bare TiN(100), reaction C6H9* + H2 → BuCCH + H* at a full inhibitor layer of 1-hexyne (bound by BuCCH → C6H9* + ½ H2; 5.6 per nm²), 1.78 nm² cell by r²SCAN+rVV10 (remark: this method missed its lab check on layers' densities and losses) → activation barrier (from the adsorbed state) 0.64 eV, transition-state energy (relative to the separated reactants) 0.30 eV, reaction energy (from the separated reactants to the adsorbed products) 0.14 eV, reaction energy (from the separated reactants to the separated products) 1.56 eV, reaction energy (from the separated reactants to the separated products, with the surface annealed) 1.07 eV, desorption energy of the gaseous product 1.42 eV
amorphous HfO2 with 6.7 OH per nm², reaction O-H* + Mo(NtBu)2(NMe2)2 → O-Mo(NtBu)(NHtBu)(NMe2)2* (Mo(NtBu)2(NMe2)2 = bis(tert-butylimido)bis(dimethylamido)molybdenum), 2.39 nm² cell by optB88-vdW//r²SCAN+rVV10 (remark: r2SCAN+rVV10 missed its lab check on barriers; one patch of a glass that a learned potential made) → activation barrier (from the adsorbed state) 0.36 eV, transition-state energy (relative to the separated reactants) -1.32 eV